Simulation summary

According to DFT-HSE06, an In-site vacancy in zinc-blende indium phosphide [No. 216] (charge 0, spin 1/2, about Cs symmetry, nucleus: P with 3 P at 2.25 Å, part of the defect, 5.2 Å from the atom with the most spin) (remark: a lower, rearranged state exists; the state is in doubt) has a spin density integrated over the atom's Voronoi cell of 0.001 electrons.